Calculated properties

When AgNiAsO4 in Cmcm is calculated with PBE+U, the average volume per atom is 12 Å3/atom.
When IrCoNi2Si4 in Pm (-2.4% biaxial strain in the (001) plane) is calculated with PBEsol, the average volume per atom is 12 Å3/atom.
We ran PBE on HgMn2SSe2 in Imm2 (on the lattice of HgZn2SSe2) and found that its calculated VBM–CBM gap is 0.0 eV.
We ran LDA on a sheet of TaSe2 and found that its work function Φ is 5.6 eV.
We ran PBE0@PBE on CdSrF4 in R-3m (at 8 GPa) and found that its calculated direct gap Eg,dir is 7.772 eV.
When W2Hf2C3 in R-3m is calculated with PET-OMat-S (machine-learned potential), the wavenumber of the lowest-lying optical phonon at the Brillouin zone centre (negative if imaginary) is 41.07 cm^-1.
When AlB3N2Sb2 in Cm is calculated with PBEsol, the formation enthalpy is 0.1 eV/atom.
We ran HSE06@PBE on an ultrathin sheet of SnS2 and found that its E_vac − E_VBM is 7.4 eV.
We ran PBE on high quartz (SiO2) ((11-20) in-plane biaxial strain of -2%) (remark: doubtful) and found that its harmonic average of the effective mass of holes over crystal directions is 2.510 m_0.
As measured, InSe (γ, R3m) has a hole mass of 0.73 m_e (in the basal plane, photoluminescence). When β-InSe in P63/mmc is calculated with PBE+D3(BJ), the harmonic average of the effective mass of holes over crystal directions is 0.121 m_0, the polycrystalline shear modulus in the Voigt-Reuss-Hill approximation is 14.12 GPa, the Young's modulus (Voigt–Reuss–Hill average) is 36.01 GPa, the elastic constant C11 is 62.46 GPa and the elastic constant C12 is 20.60 GPa.
We ran r2SCAN+rVV10 on ScGeSbTe4 in R3m ((0001) in-plane biaxial strain of +2%) and found that its ε⊥ (normal to the (0001) plane) is -1.994 %.
We ran PBE+D3(BJ) on SnSSe in P2/m (+1% uniaxial strain parallel to [001]) (remark: without LO-TO splitting) and found that its ω_max(Γ) is 300 cm^-1.